We ran ωB97M-V//ωB97X-D3(BJ) on the gas-phase ligand exchange Ti(CH3)Cl3 + SiH2Cl2 → TiH(CH3)Cl2 + SiHCl3 (remark: not checked against measurements) and found that its activation enthalpy ΔH‡ at 298 K for the singlet pathway from isolated reactants is 108.4 kJ mol⁻¹. When a C atom (bonded to 3 H and C; 3.8 Å above the adsorbate-free surface's top heavy atom; one of 2 alike) of intact adsorbed SiH2(NEt2)2 on bare NiSi(010), in the setting Pnma, whose b is the shortest axis (coverage 0.44 per nm²) is calculated with PBEsol ΔSCF on r2SCAN+rVV10 geometries (remark: its lab check passed, but had no case like this; the thin slab distorts; the surface is metastable, as it has a lower form), the C 1s binding energy (referenced to the Fermi level, calibrated to one measured line) is 284.82 eV. When Cr impurity at the (11-22) symmetric tilt boundary with [1-100] tilt axis in hexagonal close-packed Ru (areal solute density 1/0.95 nm⁻²) is calculated with DFT-PBEsol (remark: the same calculation in r2SCAN missed its lab check), the E_seg at the most favorable segregation site, relative to a substitutional site in bulk Ru (negative if bound) is 0.05 eV. When the reaction HF(g) → F(surface) + 1/2 H2(g) on initially bare Au(111), after adsorbing 1.1 F per nm² (0.87 nm² cell) is calculated with rev-vdW-DF2//r2SCAN+rVV10 (remark: r2SCAN+rVV10 missed its lab check), the coverage-averaged reaction energy, 0 → this coverage is 0.96 eV. We ran transition-state theory with Eckart tunneling on PBE0-D3(BJ)//ωB97X-D3(BJ) on the gas-phase reaction of CpMo(CO)2(allyl) with GeH4 to give CpMo(CO)2H and GeH3CH2CHCH2 (remark: not checked against measurements) and found that its log10(k∞/cm³ molecule⁻¹ s⁻¹) at 100 °C is -36.5, its log10(k∞/cm³ molecule⁻¹ s⁻¹) at 200 °C is -31.6, its log10(k∞/cm³ molecule⁻¹ s⁻¹) at 300 °C is -28.4 and its log10(k∞/cm³ molecule⁻¹ s⁻¹) at 400 °C is -26.1. When Al in an interstitial position (Al_{i}) in 4H-silicon carbide (4H polytype, +1 charge state, free-carrier scattering neglected, directionally averaged) is calculated with r2SCAN + T-matrix and Boltzmann transport (remark: this method missed its lab check on dopants that give free carriers; the defect's scattering is probably a little low; rough, as it's largely extrapolated to long waves), the κph (T = 300 K, n_def = 1 × 10²¹ cm⁻³) is 89.3 W m-1 K-1. When the reaction HCOOH* → CHOH* + O* on Ir(111) precovered with 1.9 hfac per nm² (1.61 nm² cell, hfac: hexafluoroacetylacetonate) is calculated with rev-vdW-DF2 (remark: not checked against measurements), the ΔEr (each adsorbed species calculated separately) is 0.23 eV. We ran r2SCAN+rVV10 on the reaction O-Sb(OEt)2* → O-Sb(OH)(OEt)* + CH2=CH2 (alkene elimination; following O-H* + Sb(OEt)3 → O-Sb(OEt)2* + EtOH; the grafted Sb is bonded to one O of the surface) on α-cristobalite SiO2(101) with 4.9 single silanols per nm² (1.63 nm² cell) and found that its TS bond distance O-H, shorter of the two bonds formed in the reaction is 1.01 Å, its TS bond distance O-H, longer of the two bonds formed in the reaction is 1.32 Å, its transition-state interatomic distance of the O–C bond broken in the reaction is 2.00 Å, its transition-state interatomic distance of the C–H bond broken in the reaction is 1.29 Å, its transition-state interatomic distance of the O–H bond broken in the reaction is 1.59 Å and its νi(TS), lower bound is 912 cm-1. We ran DFT-PBEsol on Cl impurity at the Σ9 (114)[1-10] symmetric tilt grain boundary in body-centered cubic W (areal solute density 1/0.85 nm⁻²) (remark: the same calculation in r2SCAN missed its lab check) and found that its E_seg at the most favorable segregation site, relative to a substitutional site in bulk W (negative if bound) is -2.85 eV. We ran rev-vdW-DF2 on a bilayer of WSSe (Se-W-S from the bottom) on WSSe (S-W-Se from the bottom) in AbA BcB stacking (at -2% biaxial strain, sites lettered from the bottom, anions in capitals) (remark: not checked against measurements) and found that its change in electrostatic potential from the bottom vacuum to the top vacuum is -31.2 mV, its frequency of the shearing vibration between rigid layers is 14.8 cm-1, its rigid-layer breathing mode frequency is 26.6 cm-1, its K-point splitting of the top two valence bands is 41 meV and its average electrostatic potential at the top-layer atoms relative to the bottom-layer atoms is -28.6 mV. We ran RPBE on Si substituting for Ti at the Σ3 (112)[1-10] symmetric tilt grain boundary in rock-salt TiN (areal solute density 1/0.88 nm⁻²) (remark: not checked against measurements) and found that its Δ(2γ_int) per solute atom in the Rice-Wang model, solute at its most stable site on either fracture surface (negative = embrittling) is -1.47 eV. When an O atom (of a hydroxyl; neighbours Ga at 1.98 Å (which has 5 O), In at 2.32 Å (5 O), In at 2.34 Å (5 O); H at 0.986 Å; 0.99 Å from the defect) at interstitial H (charge +1; as a hydroxyl; nearest metals Ga at 2.4 Å, In at 2.7 Å, In at 2.8 Å, Ga at 2.9 Å and Zn at 3.0 Å) in amorphous In-Ga-Zn-O (In:Ga:Zn = 2:1:1) (broadened by 1 eV, energy scale aligned to the experimental peak of ZnO) is calculated with r2SCAN with a full core hole (remark: not checked against measurements; a learned potential made the glass), the O K-edge absorption cross section at the 1st of 4 peaks is 0.70 Mb, the O K-edge XAS peak cross-section (peak 2 of 4) is 1.26 Mb, the O K-edge XAS peak height (absolute cross section, 3rd of 4 peaks) is 1.51 Mb and the σ_abs at the 4th of 4 O K-edge maxima is 0.36 Mb. We ran DD-r2SCAN on Mg at the Hf position complexed with H in an interstitial position (Mg_{Hf}–H_{i}) in ordered Hf0.5Zr0.5O2 in Pc (total spin moment of 1 μB in the 0 charge state and 0 μB in the -1 charge state, with a metastable structure in the -1 charge state) (remark: one charge is never the lowest (negative U); from an extrapolated curve; such values missed their lab check) and found that its lattice relaxation energy in charge state 0, starting from the relaxed structure of charge state -1 is 1.36 eV and its HR factor, q = 0, starting at the q = -1 geometry is 36. We ran HSE06 on r2SCAN geometries on BAs (F-43m) with Ge on 3.12% of the As sites (1.1×10²¹ cm⁻³) (periodic array of neutral dopants, at the undoped r2SCAN lattice, no spin-orbit coupling) (remark: not checked against measurements) and found that its E_VBM − EF (pristine host, rigid bands, equal hole concentration) is 0.385 eV and its g(EF) of the undoped host in the rigid-band model at equal hole concentration is 4.7e+21 per eV per cm³. We ran LC-ωPBE on a germanium dangling bond with two Si back-bonds and one Ge back-bond near the SiO2/Si0.5Ge0.5(001) interface, Si0.5Ge0.5 relaxed (0.5 Å into the Si0.5Ge0.5 from interface 2, total charge 0, reaction: Ge• + H2 → Ge-H + H) (remark: one path at one site in one model; the same calculation in HSE06 missed its lab check) and found that its reaction energy from isolated reactants to isolated products is 1.21 eV. We ran HISS on O interstitial near the amorphous HfO2/amorphous InGa3Zn2O8 interface (on the amorphous InGa3Zn2O8 side of interface 1 at 1.1 Å, 1 Hf + 1 O neighbours in the +2 state and 1 Ga + 1 Hf + 1 In in the -2 state) (remark: one site in one model; a metastable level in HSE06; includes a wider rearrangement of the stack; not converged with the cell's size; the same calculation in HSE06 missed its lab check) and found that its ε(-1/-2) − E_VBM, a-InGa3Zn2O8 is 1.65 eV. We ran DFT (r2SCAN) on an O atom (bonded to 4 Zn; 2.83 Å from the defect) at an O vacancy holding one H (charge -1; as H on metal; the missing O was bonded to 1 Ga and 3 Zn; nearest metals Zn at 1.8 Å, Zn at 1.9 Å, Ga at 2.3 Å, Zn at 2.4 Å and Zn at 3.3 Å) in amorphous Ga-Zn-O with Ga:Zn = 1:2 (remark: not checked against measurements; a learned potential made the glass; metals trap two of the electrons, and in HSE06 such forms are almost never as stable as charge +1; includes a lasting rearrangement of the glass; without the cell's charged background, about 0.2 eV higher per unit of positive charge; with the core hole its sign may differ) and found that its initial-state ΔBE(O 1s) vs. the O mean in the defect-free film is -0.22 eV and its initial-state oxygen 1s core-electron binding energy minus that of the same atom without the defect is 0.21 eV. We ran ωB97M-V/SMD//B3LYP-D4 on the second intermediate in the aqueous cleavage of the Si-N bond of Si(OH)3-N(CH3)SiH3 (a cluster model of SiCN) by OH⁻ (3 further explicit waters, etchant at 1 mol/L, associative path; at this point: adduct) and found that its Wiberg index of the scissile Si–N bond to the leaving group is 0.34, its intrinsic atomic orbital (IAO) charge on the Si center is 1.85 e and its partial charge on the leaving nitrogen from intrinsic atomic orbital analysis is -0.80 e. When the activated complex in the gas-phase protolytic reaction between Nb(NH2)F4 and NH3 that yields Nb(NH2)2F3 and HF (singlet reaction channel) is calculated with ωB97X-D3(BJ), the r(Nb–F) for the bond being broken is 3.22 Å, the Mayer bond order of the breaking Nb–F bond is 0.11, the r(H–N) for the bond being broken is 1.72 Å, the Mayer bond order of the breaking H–N bond is 0.10, the d(Nb–N) of the forming bond is 2.02 Å and the MBO of the forming Nb–N bond is 0.91. We ran rev-vdW-DF2 on the surface step SiHCl3* → SiHCl2* + Cl* on the Ni termination of δ-Ni2Si(100) (cell axes b < a < c) covered beforehand with 5.7 CO per nm² (lateral cell area: 1.05 nm²) (remark: not checked against measurements; the layer rearranges into a higher form than its reference, and a lower one may exist; it may split as it lands) and found that its ΔEr (each adsorbed species calculated separately) is -0.71 eV. We ran r2SCAN+rVV10 on rev-vdW-DF2 geometries on an ordered monolayer of the carboxylic acid C12H24O3 (R-COOH → RCOO* + ½ H2, R = 11-hydroxyundecyl) on clean Al(111) (3.63 molecules per square nanometre, with 1 in the computational cell) (remark: this kind of calculation missed its lab check; such changes were mostly too negative; a thicker slab binds a little more weakly) and found that its work function change upon coating is -1.39 eV. We ran PBEsol ΔSCF on r2SCAN+rVV10 geometries on an O atom (in C4O4W; bonded to C, and to 3 Ta of the surface; one of 3 alike) of the adsorbed product of the step W(CO)5* → W(CO)4* + CO* (earlier: W(CO)6 dissociates at its bond to CO) on clean Ta(110) (areal coverage of 0.81 per square nanometer) (remark: its lab check passed, but had no case like this; the product may have lower forms) and found that its O 1s binding energy (referenced to the Fermi level, calibrated to one measured line) is 532.28 eV. When an H atom (neighbours Zn at 1.71 Å (which has 3 O), Zn at 1.76 Å (3 O); nearest O at 2.82 and 2.90 Å) at an O vacancy holding one H (charge 0; as H on metal; the missing O was bonded to 1 Ga and 2 Zn; nearest metals Ga at 1.9 Å, Zn at 1.9 Å, Zn at 2.2 Å, Zn at 3.4 Å and Ga at 3.8 Å) in amorphous InGaZnO4 is calculated with DFT (r2SCAN) (remark: a learned potential made the glass; it may ionize in a larger cell; this form is never the stable one in HSE06), the s-projected atomic spin population (PAW sphere) is 0.025 electrons. When a surface Al atom (bonded to 4 O; 2.4 Å below the adsorbate-free surface's top heavy atom) beside intact adsorbed AlCl3 on bare non-crystalline Al2O3 (areal coverage of 0.90 per square nanometer) is calculated with r2SCAN on r2SCAN+rVV10 geometries (remark: one small patch, and a learned potential made the glass; partly dissociated, with a bond stretched by over 18%; a bond of the surface opens), the ground-state Bader charge of Al is 2.48 e and the Bader charge of Al with the core hole (hole charge included) is 2.94 e. We ran hybrid DFT (HSE06) on S at the P position complexed with an In vacancy (S_{P}–V_{In}) in indium phosphide (InP) (charge 0, spin 1, about Cs symmetry, nucleus: In with 4 P at 2.54 to 2.57 Å, 2.56 Å from the atom with the most spin, mean of 2 alike) (remark: the ground state is unsure; the isotropic part lacks core polarization) and found that its isotropic hyperfine coupling constant a_iso for ¹¹⁵In is -53.4 MHz and its ¹¹⁵In dipolar hyperfine coupling T (A∥ = A_iso + 2T) is -1.05 MHz. We ran HSE06-D3(BJ)//r2SCAN+rVV10 on the etch step (*N)2(*NH)SiF + HF(g) + HF(g) → (*N)(*NH)SiF2 + *NH + HF(g) (HF breaking the Si-N back bond (to *N), with a second HF as the proton's relay) on β-Si3N4(0001) surface with 6.0 F atoms and 6.0 NH groups per nm² (1.50 nm² slab model) (remark: not checked against measurements) and found that its combined adsorption energy E_ads of both molecules in the pre-reaction complex (negative if favourable) is -0.63 eV. We ran hybrid DFT (HSE06) on K on Al's site in Al2SbAs in P-4m2 (an ordered alloy) (remark: a charge may not be stable) and found that its ZPL of the conduction-band-to-defect transition (initial charge state 0) is 0.78 eV, its dFC (electron capture, initial charge state 0) is 0.16 eV, its mean energy of the phonons coupled to electron capture by a center of charge 0 is 27 meV, its classical electron capture barrier for charge state 0 is 0.62 eV, its emission peak energy for radiative electron capture in charge state 0 is 0.63 eV and its PL band width W(300 K) for electron capture by the 0 state is 0.22 eV. When the etch step *OH + *OH → *O + H2O(g) (H2O forming from OH and a neighbouring OH; once the site has reacted with 2 HCl) on hexagonal La2O3(0001) with no adsorbates (1.20 nm² slab model) is calculated with rev-vdW-DF2//r2SCAN+rVV10 (remark: not checked against measurements; other bonds change too), the desorption energy of the gas-phase product is 0.66 eV. We ran RPBE//rev-vdW-DF2 on the reaction Hf(CH3)Cp2* → Hf(CH3)(Cp)* + (Cp)* on Hf/N-terminated HfN(100) and found that its activation barrier relative to the adsorbed reactant is 0.70 eV. We ran harmonic transition-state theory on RPBE//rev-vdW-DF2 on the reaction Co(tmeda)Cl2* → Co(CH3N(CH2)CH2CH2N(CH3)CH3)Cl2* + H* on Si-terminated CoSi2(111) precovered with 8.1 H per nm² (1.49 nm² cell, tmeda: tetramethylethylenediamine) (remark: an adsorbed state may be short-lived; it may split as it lands; the layer has a lower arrangement that the search missed; the barrier may be far too high, as the path may not begin at the reactant's lowest pose; may be too fast, as any rise to the separated fragments isn't counted) and found that its log₁₀ of the forward rate constant kf (s⁻¹) at 200 °C is -9.1, its log₁₀ of the forward rate constant kf (s⁻¹) at 300 °C is -5.1 and its log₁₀ of the forward rate constant kf (s⁻¹) at 400 °C is -2.2. We ran r2SCAN + harmonic transition-state theory on interstitial C (C_{i}) diffusion in tantalum nitride (TaN) in P-62m (resting configuration: C substituting for N, displaced N atom pushed off its site, minimum-diffusivity direction within the (001) plane) (remark: not checked against measurements; the lowest interstitial has a host atom off its site, which may take a high barrier to reach; in the undisturbed crystal it would dissolve less, bind to vacancies much more strongly and perhaps move faster; one saddle of the network is mostly a move of host atoms, with an assumed prefactor; a lower path may have been missed; most of the impurity would be trapped at vacancies, so a measured diffusivity would be lower; reaching this path from the most stable site may cost more) and found that its log10 of the diffusion coefficient in m²/s at 100 °C is -73.8, its log10 of the diffusion coefficient in m²/s at 400 °C is -43.7, its log10 of the diffusion coefficient in m²/s at 800 °C is -29.8, its activation energy for diffusion from the Arrhenius slope at 400 °C is 5.00 eV and its base-10 logarithm of the Arrhenius prefactor for diffusion in m²/s at 400 °C is -6.3. When the F-modified GaN(0001) surface (3 F per 4 top Ga) after exchanging 1.0 N per nm² for 3 F each (A = 1.05 nm² per surface cell) is calculated with r2SCAN+rVV10 (remark: a rebuilt layer, which a real surface needn't reach; from a provisional projection; the polar slab has an unscreened field), the average F–Ga ICOHP of added F bonded to 2 Ga is -3.62 eV and the mean F-Ga bond order (ICOBI) for added F bonded to 2 Ga is 0.34.